DFT results

When Eu3SnO (space group Pm-3m) is calculated with DFT (r2SCAN), the crystallographic density D_x is 7.82 g/cm3, the energy relative to competing phases is -83 meV per atom, the cohesive energy is 4.27 eV per atom and the DOS at E_F is 0.46 per eV per atom.

We ran DFT (r2SCAN) on MnRu3Ge8 (space group P4/mmm) and found that its crystallographic density D_x is 8.01 g/cm3, its energy relative to competing phases is 138 meV per atom, its cohesive energy is 4.52 eV per atom and its DOS at E_F is 0.33 per eV per atom.